DFT results

With DFT (PBEsol), we obtain for tetragonal IrNi4 [#139] (remark: doubtful) a magnetocrystalline anisotropy energy (positive for an easy axis) of 0.083 meV/atom and a uniaxial magnetocrystalline anisotropy constant Ku (positive for easy axis) of 1.183 MJ/m³. With DFT (LDA), we obtain for 1T-VTe2 [P-3m1] (+3% biaxial strain in the (0001) plane) (remark: doubtful) a magnetocrystalline anisotropy energy (positive for an easy axis) of -0.097 meV/atom, a uniaxial magnetocrystalline anisotropy constant Ku (positive for easy axis) of -0.665 MJ/m³, an orbital contribution to the magnetic moment of the most magnetic element of 0.003 μB, an E_strain of 14.57 meV/atom and a mean in-plane normal stress in the tension-positive convention of 3.415 GPa. With DFT (PBEsol), we obtain for tetragonal CuFeBi [#129] (+1.6% uniaxial strain along [001], other dimensions held) (remark: doubtful) a magnetocrystalline anisotropy energy (positive for an easy axis) of -0.164 meV/atom and a uniaxial magnetocrystalline anisotropy constant Ku (positive for easy axis) of -1.539 MJ/m³. Calculations on tetragonal BaMnAs [#129] (on the lattice of BaMnP) with DFT (PBEsol) (remark: doubtful) yield a magnetocrystalline anisotropy energy (positive for an easy axis) of 0.130 meV/atom. Calculations on tetragonal CrCu5P [#123] with DFT (PBEsol) (remark: not the ground state; doubtful) yield a magnetocrystalline anisotropy energy (positive for an easy axis) of -0.012 meV/atom and a uniaxial magnetocrystalline anisotropy constant Ku (positive for easy axis) of -0.155 MJ/m³. With DFT (LDA), we obtain for MnRhNiAl [Pmmm] a magnetocrystalline anisotropy energy (positive for an easy axis) of -0.094 meV/atom, a uniaxial magnetocrystalline anisotropy constant Ku (positive for easy axis) of -1.236 MJ/m³, an orbital contribution to the magnetic moment of the most magnetic element of 0.018 μB, a ν (Hill average) of 0.340, a speed of sound (longitudinal, polycrystalline) of 6.099 km/s and a S-wave velocity of the polycrystalline material of 3.002 km/s. Calculations on tetragonal Fe6IrPtAl8 [#139] with DFT (PBEsol) (remark: doubtful) yield a magnetocrystalline anisotropy energy (positive for an easy axis) of -0.070 meV/atom and a uniaxial magnetocrystalline anisotropy constant Ku (positive for easy axis) of -0.935 MJ/m³. Calculations on tetragonal CoPt4Zn [#123] with DFT (PBEsol) (remark: doubtful) yield a magnetocrystalline anisotropy energy (positive for an easy axis) of -0.029 meV/atom and a uniaxial magnetocrystalline anisotropy constant Ku (positive for easy axis) of -0.334 MJ/m³. With DFT (PBEsol), we obtain for tetragonal Co3Ni5 [#123] (on the lattice of Co3Cu5) (remark: doubtful) a magnetocrystalline anisotropy energy (positive for an easy axis) of 0.063 meV/atom and a uniaxial magnetocrystalline anisotropy constant Ku (positive for easy axis) of 0.913 MJ/m³. With DFT (PBEsol), we obtain for hexagonal Fe3TlGe2 [#191] (remark: not the ground state; doubtful) a magnetocrystalline anisotropy energy (positive for an easy axis) of -0.179 meV/atom and an orbital contribution to the magnetic moment of the most magnetic element of 0.048 μB. Calculations on orthorhombic MnPt2Al [#65] (+3% biaxial strain in the (010) plane, other dimensions held) with rVV10 (remark: not the ground state; doubtful) yield a magnetocrystalline anisotropy energy (positive for an easy axis) of -0.296 meV/atom and a uniaxial magnetocrystalline anisotropy constant Ku (positive for easy axis) of -2.965 MJ/m³. With DFT (PBEsol), we obtain for trigonal PdNi2 [#164] (-0.75% biaxial strain in the (0001) plane) (remark: doubtful) a magnetocrystalline anisotropy energy (positive for an easy axis) of 0.080 meV/atom and a uniaxial magnetocrystalline anisotropy constant Ku (positive for easy axis) of 1.072 MJ/m³. With DFT (PBEsol), we obtain for tetragonal CoPt4Ni3 [#139] (at 4.5 GPa) (remark: doubtful) a magnetocrystalline anisotropy energy (positive for an easy axis) of 0.667 meV/atom and a uniaxial magnetocrystalline anisotropy constant Ku (positive for easy axis) of 8.451 MJ/m³.